Within r2SCAN+U, a TiMnGeO5(101) slab (Pnnm) is found to have an IP of 4.83 eV. Within r2SCAN+U, the (013) surface of Lu2MoO6 (P2/c) is found to have an IP of 6.47 eV. a RuPS(100) slab (P2_1/c) was studied in r2SCAN+rVV10, where its IP equals 5.52 eV. Within r2SCAN+U, a Cu3AgO2(0001) slab (R-3m) is found to have an IP of 5.50 eV. Within r2SCAN+U, a Mn2Rb4Cs2O5(111) slab (P4_2/mnm) is found to have an IP of 1.44 eV. a Mg3GeSe4(001) slab (P4/nmm) was studied in r2SCAN+rVV10, where its IP equals 4.16 eV. a DyNaS2(10-14) slab (R-3m) was studied in r2SCAN+rVV10 (remark: 4f levels left out), where its IP equals 5.42 eV. Within r²SCAN, a SiO4S(001) slab (P2_1/c) is found to have an IP of 7.27 eV.